Calculated properties

Ba2AlGe2 [Ibam] by r²SCAN => occupation n_5p per Ba atom 6.0, barycentre of the filled part of the Ba 5p band referenced to the Fermi energy -13.75 eV, occupation n_3p per Al atom 2.1, barycentre of the filled part of the Al 3p band referenced to the Fermi energy -3.99 eV, occupation n_4s per Ge atom 1.6, barycentre of the filled part of the Ge 4s band referenced to the Fermi energy -7.65 eV
orthorhombic ordered Ni3As0.5P0.5 [Amm2] by r²SCAN => occupation n_3p per P atom 3.8, barycentre of the filled part of the P 3p band referenced to the Fermi energy -5.96 eV
monoclinic intermetallic Y2Pd2Sn [C2/c] by r²SCAN => occupation n_5p per Sn atom 3.1, barycentre of the filled part of the Sn 5p band referenced to the Fermi energy -2.82 eV
orthorhombic intermetallic MoCrIr2 [Pmm2] by r²SCAN => occupation n_4d per Mo atom 5.2, barycentre of the filled part of the Mo 4d band referenced to the Fermi energy -3.11 eV, occupation n_3d per Cr atom 5.0, barycentre of the filled part of the Cr 3d band referenced to the Fermi energy -2.32 eV, occupation n_5d per Ir atom 7.9, barycentre of the filled part of the Ir 5d band referenced to the Fermi energy -3.55 eV
ScInIrO6 [P-31c] by r²SCAN => occupation n_3d per Sc atom 1.2, Sc 3d-band center vs. VBM (occupied states) -3.43 eV, occupation n_5s per In atom 0.5, In 5s-band center vs. VBM (occupied states) -5.79 eV, occupation n_5p per In atom 0.7, In 5p-band center vs. VBM (occupied states) -4.31 eV
Sc4CuGaAl2 [R-3m] by r²SCAN => occupation n_3d per Sc atom 1.9, barycentre of the filled part of the Sc 3d band referenced to the Fermi energy -1.80 eV, occupation n_3d per Cu atom 9.7, barycentre of the filled part of the Cu 3d band referenced to the Fermi energy -3.08 eV, occupation n_4s per Ga atom 1.2, barycentre of the filled part of the Ga 4s band referenced to the Fermi energy -6.75 eV
Co8Pd [I4/mmm] by r²SCAN => occupation n_3d per Co atom 7.7, barycentre of the filled part of the Co 3d band referenced to the Fermi energy -2.87 eV, occupation n_4d per Pd atom 9.3, barycentre of the filled part of the Pd 4d band referenced to the Fermi energy -3.99 eV
tetragonal intermetallic Pd2AlBi [P4/mmm] by r²SCAN => occupation n_4d per Pd atom 9.4, barycentre of the filled part of the Pd 4d band referenced to the Fermi energy -3.38 eV, occupation n_3p per Al atom 2.0, barycentre of the filled part of the Al 3p band referenced to the Fermi energy -4.15 eV, occupation n_6s per Bi atom 1.9, barycentre of the filled part of the Bi 6s band referenced to the Fermi energy -10.75 eV